First-principles data

1. tetragonal Li6PbSi (P4/mmm, tetragonal), compare: mixture: RPBE against the same mixture E_RPBE(compound) − E_RPBE(competing-phase mixture) 31 meV per atom